Calculated properties

one Pd atom on free-standing monolayer h-BN with a four-atom hole (one N and its three neighbours) whose 6 rim atoms are replaced by O (where it lands, in a periodic sheet of 68 atoms) was studied in HSE06+rVV10 on r2SCAN+rVV10 geometries, where its energy of the highest occupied state referenced to the atom-side vacuum level equals -3.30 eV and its LUMO level, with the atom-side vacuum level as zero equals -1.26 eV.
Within r2SCAN+rVV10, one Au atom on free-standing monolayer 1H-WS2 with a vacancy of one W and all its six S neighbours (where it lands, in a periodic sheet of 74 atoms) is found to have an energy of the highest occupied state referenced to the atom-side vacuum level of -5.72 eV and a LUMO level, with the atom-side vacuum level as zero of -5.52 eV.
single V adatom on a free-standing pristine 1T-HfS₂ monolayer (initial adsorption site, periodic layer of 48 atoms per supercell) was studied in r2SCAN+rVV10 (remark: the spin state depends on the k-mesh), where its energy of the highest occupied state referenced to the atom-side vacuum level equals -4.88 eV and its LUMO level, with the atom-side vacuum level as zero equals -4.72 eV.
Cd/1H-WS₂ monolayer with one upper-face S monovacancy (one Cd atom, no substrate) (at the site where it settles coming from above, 80 atoms per repeat unit of the sheet) was studied in HSE06+rVV10 on r2SCAN+rVV10 geometries, where its energy of the highest occupied state referenced to the atom-side vacuum level equals -5.32 eV and its LUMO level, with the atom-side vacuum level as zero equals -4.39 eV.
lone Zn adatom on a suspended h-BN sheet, one layer thick, with a tetravacancy of one N and its three neighbours, its 6 edge atoms replaced by O (initial adsorption site, periodic layer of 68 atoms per supercell) was studied in HSE06+rVV10 on r2SCAN+rVV10 geometries, where its energy of the highest occupied state referenced to the atom-side vacuum level equals -5.41 eV and its LUMO level, with the atom-side vacuum level as zero equals -1.18 eV.
Within r2SCAN+rVV10, one Ga atom on free-standing monolayer 1H-MoS2 with a 21.8° tilt boundary of pentagons and heptagons, with Mo-Mo bonds (where it lands, in a periodic sheet of 120 atoms) (remark: the cell has a second, opposite boundary; the spin state depends on the k-mesh) is found to have an energy of the highest occupied state referenced to the atom-side vacuum level of -5.47 eV and a LUMO level, with the atom-side vacuum level as zero of -5.37 eV.
Ta/1H-MoS₂ free-standing monolayer with a four-S vacancy cluster made of two adjacent empty columns (one Ta atom) (initial adsorption site, periodic layer of 77 atoms per supercell) was studied in r2SCAN+rVV10, where its energy of the highest occupied state referenced to the atom-side vacuum level equals -5.34 eV and its LUMO level, with the atom-side vacuum level as zero equals -4.92 eV.
Within HSE06+rVV10 on r2SCAN+rVV10 geometries, one Na atom on free-standing monolayer h-BN with a single B vacancy, at 2% biaxial tension (initial adsorption site, periodic layer of 71 atoms per supercell) is found to have an energy of the highest occupied state referenced to the atom-side vacuum level of -5.78 eV and a LUMO level, with the atom-side vacuum level as zero of -3.41 eV.
Within r2SCAN+rVV10, one Hf atom on free-standing monolayer 1T-PtS2 with two S vacancies, one in each face and as close as they can be (where it lands, in a periodic sheet of 46 atoms) is found to have an energy of the highest occupied state referenced to the atom-side vacuum level of -5.63 eV and a LUMO level, with the atom-side vacuum level as zero of -5.28 eV.
Within r2SCAN+rVV10, Sb/1H-WSe₂ free-standing monolayer with a four-Se vacancy cluster made of two adjacent empty columns (one Sb atom) (initial adsorption site, periodic layer of 77 atoms per supercell) is found to have an energy of the highest occupied state referenced to the atom-side vacuum level of -5.25 eV and a LUMO level, with the atom-side vacuum level as zero of -4.92 eV.
Within HSE06+rVV10 on r2SCAN+rVV10 geometries, one Y atom on a free-standing h-BN sheet, one layer thick, with a 21.8° grain boundary built from 5-7 dislocation cores with B-B bonds (at the site where it settles coming from above, 96 atoms per repeat unit of the sheet) (remark: the cell has a second, opposite boundary) is found to have an energy of the highest occupied state referenced to the atom-side vacuum level of -3.49 eV and a LUMO level, with the atom-side vacuum level as zero of -2.07 eV.
Within HSE06+rVV10 on r2SCAN+rVV10 geometries, single Zr atom on suspended single-layer 1T-PtSe₂ with one V_Se in the top face (at the site where it settles coming from above, 47 atoms per repeat unit of the sheet) is found to have an energy of the highest occupied state referenced to the atom-side vacuum level of -5.72 eV and a LUMO level, with the atom-side vacuum level as zero of -3.93 eV.
Within HSE06+rVV10 on r2SCAN+rVV10 geometries, single Ga atom on freestanding monolayer 1H-WSe₂ with one W and its six coordinating Se atoms removed (initial adsorption site, periodic layer of 74 atoms per supercell) (remark: the spin state depends on the k-mesh) is found to have an energy of the highest occupied state referenced to the atom-side vacuum level of -5.50 eV and a LUMO level, with the atom-side vacuum level as zero of -5.04 eV.
one Ni atom on free-standing monolayer 1H-MoS2 with one S vacancy in the upper face, at 6% biaxial tension (where it lands from above, in a periodic sheet of 80 atoms) was studied in r2SCAN+rVV10, where its energy of the highest occupied state referenced to the atom-side vacuum level equals -5.67 eV and its LUMO level, with the atom-side vacuum level as zero equals -5.22 eV.
Within HSE06+rVV10 on r2SCAN+rVV10 geometries, free-standing monolayer 1H-WS2 with one W vacancy (laterally periodic 80-atom layer) is found to have an energy of the highest occupied state referenced to the vacuum level of -6.18 eV and a lowest unoccupied molecular orbital (LUMO) energy with respect to vacuum of -5.13 eV.
Within r2SCAN+rVV10, single Sb atom on free-standing monolayer 1H-MoTe₂ with one Te of the top layer substituted by O (at the site where it settles coming from above, 63 atoms per repeat unit of the sheet) is found to have an energy of the highest occupied state referenced to the atom-side vacuum level of -5.14 eV and a LUMO level, with the atom-side vacuum level as zero of -4.03 eV.
Within HSE06+rVV10 on r2SCAN+rVV10 geometries, one Ni adatom on freestanding monolayer h-BN with a ring vacancy of six atoms whose 6 edge atoms each bear one H (initial adsorption site, periodic layer of 72 atoms per supercell) is found to have an energy of the highest occupied state referenced to the atom-side vacuum level of -5.52 eV and a LUMO level, with the atom-side vacuum level as zero of -1.69 eV.
Within HSE06+rVV10 on r2SCAN+rVV10 geometries, single Bi atom on freestanding monolayer 1H-MoTe₂ with a V_Mo defect (initial adsorption site, periodic layer of 62 atoms per supercell) is found to have an energy of the highest occupied state referenced to the atom-side vacuum level of -4.89 eV and a LUMO level, with the atom-side vacuum level as zero of -4.08 eV.
Within r2SCAN+rVV10, free-standing defect-free H-phase WSe₂ monolayer with one Li adatom, at 4% biaxial tensile strain (initial adsorption site, periodic layer of 81 atoms per supercell) (remark: the spin state depends on the k-mesh) is found to have an energy of the highest occupied state referenced to the atom-side vacuum level of -4.01 eV and a LUMO level, with the atom-side vacuum level as zero of -3.91 eV.
one W atom on a free-standing 1H-MoSe₂ monolayer with a top-bottom Se vacancy pair at the closest possible separation (initial adsorption site, periodic layer of 79 atoms per supercell) was studied in HSE06+rVV10 on r2SCAN+rVV10 geometries, where its energy of the highest occupied state referenced to the atom-side vacuum level equals -5.21 eV and its LUMO level, with the atom-side vacuum level as zero equals -4.10 eV.
one Li atom on a free-standing 1H-MoS₂ monolayer with a top-bottom S vacancy pair at the closest possible separation (initial adsorption site, periodic layer of 79 atoms per supercell) was studied in r2SCAN+rVV10, where its energy of the highest occupied state referenced to the atom-side vacuum level equals -4.98 eV and its LUMO level, with the atom-side vacuum level as zero equals -4.36 eV.
Within r2SCAN+rVV10, single Pb adatom on a free-standing pristine 1T-SnS₂ monolayer (initial adsorption site, periodic layer of 48 atoms per supercell) (remark: the spin state depends on the k-mesh) is found to have an energy of the highest occupied state referenced to the atom-side vacuum level of -4.94 eV and a LUMO level, with the atom-side vacuum level as zero of -4.45 eV.
Within HSE06+rVV10 on r2SCAN+rVV10 geometries, Sb/1H-WS₂ free-standing monolayer with a four-S vacancy cluster made of two adjacent empty columns (one Sb atom) (initial adsorption site, periodic layer of 77 atoms per supercell) is found to have an energy of the highest occupied state referenced to the atom-side vacuum level of -5.98 eV and a LUMO level, with the atom-side vacuum level as zero of -5.28 eV.
W/1H-MoS₂ free-standing monolayer with a four-S vacancy cluster made of two adjacent empty columns (one W atom) (initial adsorption site, periodic layer of 77 atoms per supercell) was studied in HSE06+rVV10 on r2SCAN+rVV10 geometries, where its energy of the highest occupied state referenced to the atom-side vacuum level equals -5.77 eV and its LUMO level, with the atom-side vacuum level as zero equals -4.62 eV.